Calculated properties

Within DFT (PBE), neutral Cr on the vanadium site in cubic TaV4Cr in F-43m, cubic (24-atom simulation cell, with respect to the elemental phases) is found to have a defect formation enthalpy ΔHf of -0.11 eV.

Within DFT (PBEsol), the (100) facet of monoclinic AlBP2 in C2/m, monoclinic (17.7-Å-thick slab) is found to have an electron work function of 5.26 eV.